With r²SCAN, we obtain for interstitial Mn in Ta2AlC [P63/mmc] (remark: not checked against measurements) a dissolution energy of Mn, referenced to bulk Mn of 1.96 eV.
Calculations on silicon-site vanadium in zinc-blende SiC (3C polytype, charge -1, spin 1, about Td symmetry, nucleus: C with 4 Si at 1.87 to 1.89 Å, 4.78 Å from the atom with the most spin, mean of 12 alike) with PBEsol on HSE06 geometries (remark: not a gapped ground state in this method) yield a ¹³C Fermi contact term a of 3.82 MHz, a dipolar ¹³C hyperfine coupling constant T (A∥ = a_iso + 2T) of 0.06 MHz and an atomic spin population (Voronoi partitioning) of 0.002 electrons.
Calculations on the recoil ejection of HCl from the surface of monoclinic HfO₂(-111), initially bare, with 10.7 HCl per nm² added (0 K, 1.31 nm² cell, one trajectory, 0.4301 eV kick of HCl as one unit along the outward surface normal, not covalently bound, Cl 2.95 Å beneath the topmost atom) with r²SCAN molecular dynamics (remark: may be off, as the trajectory didn't conserve energy well) yield a height gain of the HCl after 292.3 fs of 3.5 Å, a height gain of the HCl after 347.8 fs of 4.01 Å and a height gain of the HCl after 406.3 fs of 4.51 Å.
With r²SCAN, we obtain for a Ga atom (bonded to 5 O; 3.36 Å from the defect) at interstitial H (charge -1; as H on metal; nearest metals Ga at 1.5 Å, Ga at 2.5 Å, Ga at 2.8 Å, Ga at 3.2 Å and Ga at 3.4 Å) in Ga₂O₃ in the amorphous phase (remark: not checked against measurements; a learned potential made the glass; usually not the lowest form at this charge; without the cell's charged background, about 0.2 eV higher per unit of positive charge; with the core hole its sign may differ) a Ga 1s binding energy shift in the initial-state approximation, relative to the Ga mean in the pristine film of 0.07 eV and a Ga 1s BE shift (initial state only, same atom, defective minus pristine) of -0.14 eV.
With DD-RSH-CAM, we obtain for hafnium-site lead (PbHf) in 1T-HfS₂ [P-3m1, #164] (remark: a lower state may be missing; a charge may not be stable) a full width at half maximum of the emission band at room temperature for hole capture at charge -1 of 0.35 eV.
With HSE06 ΔSCF on r²SCAN geometries, we obtain for the fluorine–scandium complex (FN–ScGa) in hexagonal GaN (charge +2, atom: Sc with 3 N at 2.02 to 2.05 Å and 1 F at 2.09 Å, part of the defect) (remark: such values missed their lab check, which had only other elements) a Sc 2p BE shift referenced to the scandium-on-gallium defect with charge 0 of 1.52 eV.
Calculations on the reaction C-C + HBr → C-Br + H-C of one molecule with one C-C bond in a-C:H network whose H atomic fraction is 36% (represented by C₉₆H₅₄) (lowest value found among bonds of this type) with rev-vdW-DF2 on r²SCAN+rVV10 geometries (remark: barely checked against measurements; the glass is a bond-switching model; probably about 0.2 eV too low, to judge by coupled cluster on molecules; the molecule may have easier ways to react) yield a saddle-point energy (isolated molecule + pristine glass taken as zero) of 0.24 eV.
Calculations on the reactant complex (RC) for the ligand-exchange reaction ZnCl₂ + SiH₂I₂ → ZnClI + SiH₂ClI in the gas phase (singlet spin state) with PW6B95-D3(BJ)//ωB97X-D3(BJ) (remark: not checked against measurements) yield a ΔH(298 K) relative to separated reactants of -34.0 kJ/mol.
With TASK on r²SCAN+rVV10 geometries, we obtain for a shorted capacitor of tetragonal (P4mm) PbTiO3 (001) between Ru-ended RuAl(001) electrodes (16 cation planes thick, ending in TiO2 below and PbO above, CsCl-type RuAl strained to fit the film, abrupt single-domain model) (remark: not checked against measurements; the electrode is strained by up to 8.0%; carriers spilled into the film in r2SCAN+rVV10, so barriers and fields reflect a pinned band edge, not the interface; such voltages were far off in lab checks, mostly with the wrong sign) a V_bi at D = 0 (top electron barrier minus bottom) of 0.15 V.
With HSE06 on r²SCAN+rVV10 geometries, we obtain for wurtzite-type GaN with calcium substituted on 8.33% and silicon on 8.33% of the cation sites ((0001) layer under equibiaxial strain of -2%, one Ga₄₀Ca₄Si₄N₄₈ special quasi-random cell, domain-wall-free polarity inversion through the h-BN-like layered structure) (remark: not checked against measurements) a polarisation switching barrier of 629.5 meV per formula unit.
Calculations on the fragmentation of adsorbed CH₃OH into CH₃ and OH adspecies on Si-terminated Mo₅Si₃(110) with harmonic transition-state theory on r²SCAN+rVV10//rev-vdW-DF2 (remark: the same calculation in rev-vdW-DF2 missed its lab check on barriers; a structure isn't fully relaxed) yield a 200 °C forward rate constant, log10(k/s⁻¹) of 5.4, a 300 °C forward rate constant, log10(k/s⁻¹) of 6.9, a 400 °C forward rate constant, log10(k/s⁻¹) of 7.9, a 300 °C reverse rate constant per site at unit coverages, log10(k/s⁻¹) of -6.5 and a reactive sticking coefficient at 300 °C (log10) of -3.6.
With harmonic transition-state theory on RPBE//rev-vdW-DF2, we obtain for the reaction CH2NH2* → CHNH2* + H* on Al-terminated NiAl(100) a 200 °C forward rate constant, log10(k/s⁻¹) of -0.6, a 300 °C forward rate constant, log10(k/s⁻¹) of 1.9, a 400 °C forward rate constant, log10(k/s⁻¹) of 3.7 and a 300 °C reverse rate constant per site at unit coverages, log10(k/s⁻¹) of 3.7.
With HSE06 ΔSCF on r²SCAN geometries, we obtain for Re on Ga's site in CuAu-I ordered InGaAs2 [P-4m2] (In and Ga in alternate (001) planes (the real alloy is mostly random), charge 0, atom: Ga with 4 As at 2.48 to 2.51 Å, 4.1 Å from the defect) (remark: such values missed their lab check, which had only other elements; one k-point can split like atoms by about 0.3 eV) a Ga 2p core-level shift relative to the perfect crystal of -0.12 eV.
With HSE06, we obtain for the germanium–copper complex (Ge(Si)–Cuᵢ) in diamond cubic Si (M_tot = 0 μ_B at q = +1, M_tot = 1 μ_B at q = 0) (remark: depends on the cell's size) a (1+/0) level relative to the valence band maximum of 1.05 eV and a donor ionization energy (1+/0) of 0.09 eV.
Calculations on silicon-site nickel (NiSi) in Si₂N₂O [Cmc2₁, #36] (charge +1, spin 5/2, about C1 symmetry, nucleus: N with 2 Si at 1.75 Å and 1 Ni at 1.89 Å, 1.89 Å from the atom with the most spin, mean of 2 alike) with DD-PBE0 on HSE06 geometries yield an isotropic part of the nitrogen-14 hyperfine tensor of 12.6 MHz, an axial part b of the ¹⁴N hyperfine interaction (A∥ = a_iso + 2b) of 6.14 MHz, a ¹⁴N nuclear quadrupole coupling constant of 3.71 MHz and an atomic spin population (Voronoi partitioning) of 0.808 electrons.
Calculations on atomic H adsorbate/Rh(100) system with rev-vdW-DF2 yield a minimum bond length from adsorbed-species hydrogen to surface rhodium of 1.76 Å.
With r²SCAN+rVV10, we obtain for the band of the bend of OH bonded to three La (the 3rd highest in wavenumber of 3 such; 2 modes per cell) at the reacting site after the step O-HfCl3* + H2O → O-HfCl2(OH)* + HCl (earlier: HfCl4 binds at O-H and loses Cl as HCl) on hydroxyl-covered (0001) facet of hexagonal-phase La₂O₃ (10.0 OH/nm²) (1.2 nm² supercell) (remark: not checked against measurements; one of several forms of this termination; the product may have lower forms; less sure, as it couples to atoms that were held) an IR intensity per cell with the field normal to the surface of 8.9 km/mol.
With HSE06 on r²SCAN geometries, we obtain for an In atom (bonded to 6 O; 3.02 Å from the defect) at interstitial H (charge +1; as a hydroxyl; nearest metals Ga at 2.6 Å, In at 2.6 Å, In at 2.8 Å, In at 3.0 Å and In at 3.3 Å) in a-In–Ga–Zn–O with cation ratio In:Ga:Zn = 4:1:1 (remark: such values missed their lab check, which had only other elements; a learned potential made the glass; the structure isn't a minimum in HSE06; includes a lasting rearrangement of the glass) a C_Q(¹¹⁵In) of 168 MHz.
With PBEsol on r²SCAN+rVV10 geometries, we obtain for a freestanding (0001)-oriented α-Al₂O₃ (corundum structure, R-3c) film 7 cation layers thick (Ga-doped, 1 Ga for Al per 78 Å² cell, dopants in the second cation plane, bare, 2 × 2 lateral supercell, indexing cell 4.8 × 4.8 × 13.0 Å) (remark: the same calculation in r2SCAN+rVV10 missed its lab check) an energy change on moving Ga from the film's middle to the site, negative if favorable of 0.052 eV per Ga.
With HSE06 on r²SCAN geometries, we obtain for a Ga atom (bonded to 4 O; 3.07 Å from the defect) at an O vacancy (charge +2; the missing O was bonded to 2 In, 1 Ga and 1 Zn; nearest metals In at 2.5 Å, Zn at 2.5 Å, In at 2.6 Å, Ga at 3.1 Å and Ga at 3.1 Å) in a-In–Ga–Zn–O with cation ratio In:Ga:Zn = 3:2:1 (remark: such values missed their lab check; a learned potential made the glass) a C_Q(⁷¹Ga) of 22.9 MHz.
Calculations on Sr,Ta co-doped antipolar orthorhombic Pbca Hf₀.₅Zr₀.₅O₂ with 3.12% Sr and 6.25% Ta on the cation sites (stress-free, Zr₁₅Hf₁₄Ta₂SrO₆₄ SQS supercell, one configuration) with LDA (remark: not checked against measurements) yield a smallest of the three pseudocubic lattice parameters of 4.975 Å, a median of the three pseudocubic lattice parameters of 5.025 Å and a longest pseudocubic lattice parameter of 5.200 Å.
Calculations on an In atom (bonded to 6 O; 3.90 Å from the defect) at interstitial H (charge -1; as H on metal; nearest metals In at 1.8 Å, Ga at 1.9 Å, In at 2.5 Å, Zn at 2.6 Å and In at 3.2 Å) in a-In–Ga–Zn–O with cation ratio In:Ga:Zn = 2:3:1 with LAK on r²SCAN geometries (remark: such values missed their lab check, which had only other elements; a learned potential made the glass; usually not the lowest form at this charge) yield a C_Q(¹¹⁵In) of 192 MHz.
With RPBE//rev-vdW-DF2, we obtain for the reaction SiH2I2* → SiHI2* + H* on Si-terminated PtSi(011) (axes b < a < c) precovered with 5.1 F per nm² (1.58 nm² cell) (remark: it binds differently on the clean surface) a change in apparent activation energy relative to the clean surface, both measured from the gas phase of 0.51 eV.
With PBE0-D3(BJ)/SMD//B3LYP-D4, we obtain for the aqueous cleavage of the Ga-O bond of Ga(OH)2(H2O)-OSn(OH)3 (a cluster model of an oxide of In, Ga, Zn or Sn, such as IGZO or ITO) by HF with H3O⁺ (3 more waters included explicitly, 1 mol dm⁻³ etchant with its components already associated, metal first takes up the new ligand) (remark: this method missed its lab check; the change with temperature is unreliable; the metal has fewer neighbors than in many solids, so may react far more easily than its film; the metal may hold too few waters; ωB97M-V's barriers on metals are below measured ones; forms with a further bridge, which can be much lower, were left out) a log10 k (Eyring, per bond, k in s⁻¹, 80 °C, 1 M preassociated etchant) of 5.9.
Calculations on the TiF₄* → TiF₃* + F* step on Al-terminated Al₃Ti(110) at a CH₃ precoverage of 7.1 nm⁻² (1.4 nm² surface supercell) with harmonic transition-state theory on optB88-vdW//rev-vdW-DF2 (remark: the same calculation in rev-vdW-DF2 missed its lab check on clean surfaces' barriers; the surface itself rearranges; the layer rearranges into a lower form than its reference; an adsorbed state may be short-lived; the layer has a lower arrangement that the search missed; counts from the reactant's rearranged layer; the top may be too high, as its layer is in a higher form than the reactant's; the search may have missed a lower arrangement of the layer; the layer is metastable; may be too fast, as any rise to the separated fragments isn't counted) yield a 200 °C forward rate constant, log10(k/s⁻¹) of -1.7, a 300 °C forward rate constant, log10(k/s⁻¹) of 0.7 and a 400 °C forward rate constant, log10(k/s⁻¹) of 2.5.
Calculations on Ge on Si's site next to a vacancy of O in alpha-quartz SiO2 [P3221] (net spin 1 μB at charge +1 and 0 μB at charge 0, in a metastable form at charge +1) with r²SCAN (remark: one charge is never the lowest (negative U); from an extrapolated curve; such barriers missed their lab check, and real ones can be far lower) yield a height of the crossing point above the initial-state minimum in the configuration coordinate diagram, electron capture at q = +1 of 2.01 eV, a classical barrier for hole capture at charge state 0 (configuration-coordinate diagram) of 0.24 eV and a Marcus-theory energy barrier to hole capture, initial charge 0 of 0.29 eV.
Calculations on Cu substituting for In near the a-HfO₂/a-In₃GaZn₂O₈ interface (0.6 Å into the amorphous In3GaZn2O8 from interface 2, at a site bonded to 6 O, Fermi level at the VBM of amorphous In3GaZn2O8, against fcc Cu and tetragonal In) with HISS (remark: one site in one model; includes a wider rearrangement of the stack; a broken-symmetry spin state; a hybrid's energy for a metal is a doubtful reference; not checked against measurements) yield a defect formation energy in charge state +2 of 0.90 eV.
Calculations on the reaction Ti(N(CH3)2)3(Cp)* → Ti(CH3NCH2)(N(CH3)2)2(Cp)* + H* on Si-terminated C49-TiSi2(021) (axes a < c < b) with RPBE//rev-vdW-DF2 yield an apparent activation energy relative to the gas-phase reactant of 0.87 eV.
Calculations on Si₂H₆* → SiH₃SiH₂* + H* on Ru(0001) precovered with 11.8 F/nm² (1.02 nm² surface supercell) with harmonic transition-state theory on r²SCAN+rVV10//rev-vdW-DF2 (remark: the same calculation in rev-vdW-DF2 missed its lab check on clean surfaces' barriers; it may split as it lands; the barrier may be too high, as the path starts above the reactants' lowest state; an earlier saddle may be higher) yield a 200 °C forward rate constant, log10(k/s⁻¹) of 10.7, a 300 °C forward rate constant, log10(k/s⁻¹) of 11.3 and a 400 °C forward rate constant, log10(k/s⁻¹) of 11.7.
With LAK on r²SCAN geometries, we obtain for a Ga atom (bonded to 5 O; to 4 O without the defect; 2.42 Å from the defect) at interstitial H (charge -1; as a hydroxyl; nearest metals Ga at 2.4 Å, In at 2.7 Å, In at 2.8 Å, Ga at 2.8 Å and In at 3.0 Å) in amorphous ternary oxide containing indium and gallium in a mole ratio of 2 to 1 (remark: such values missed their lab check; a learned potential made the glass; it may ionize in a larger cell; metals trap two of the electrons, and in HSE06 such forms are almost never as stable as charge +1; the sign means little, as η is near 1) a C_Q(⁷¹Ga) of 19.5 MHz.
Calculations on HF₂⁻-induced Si–Si cleavage of SiH(SiH₃)₂-SiH₃ in water (cluster model for Si) (explicit solvation by 4 further H2O, 1 mol dm⁻³ etchant, associative mechanism as an alternative to the lowest route found) with PBE0-D3(BJ)/SMD//B3LYP-D4 (remark: this method missed its lab check; rough, as a constrained structure stands in for a saddle) yield a ΔG‡(25 °C, largest rise from reactants or any earlier minimum) of 129.8 kJ/mol.
With ωB97M-V//ωB97X-D3(BJ), we obtain for the Ru(CH₂CHCH₂)₂···NH₃ precursor complex on the gas-phase oxidative-addition pathway to RuH(CH₂CHCH₂)₂(NH₂) (singlet spin state) (remark: not checked against measurements) a ΔH(298 K) relative to separated reactants of -93.9 kJ/mol.